Simulation summary

At the GLLB-SC level, chalcopyrite SnMgP<sub>2</sub> shows a harmonic average of the effective mass of holes over crystal directions of 0.337 m0.
According to LDA, trigonal Ge<sub>2</sub>Sc<sub>2</sub>Te<sub>5</sub> (#164) has a harmonic average of the effective mass of holes over crystal directions of 0.515 m0.
At the LDA level, rhombohedral In<sub>3</sub>ScO<sub>6</sub> (#146) (in the In<sub>3</sub>GaO<sub>6</sub> lattice) (remark: doubtful) shows a harmonic average of the effective mass of holes over crystal directions of 1.799 m0.
According to PBE, ScSi2NbO8 (I-4m2) (+3.6% biaxial strain in the (001) plane, other dimensions held) has a harmonic average of the effective mass of holes over crystal directions of 2.357 m0, a strain energy of 32.14 meV atom⁻¹ and a mean in-plane stress (negative in compression) of 12.13 GPa.